We ran r²SCAN on a C self-interstitial neighboring a Sn substitutional (C_i–Sn_C) in diamond (C) (charge state +1, Cs symmetry) (remark: the defect has a further local mode, which wasn't calculated) and found that its mean distance from C to 2 C neighbours (for the defect's C) is 1.326 Å and its net spin moment is 1 μB.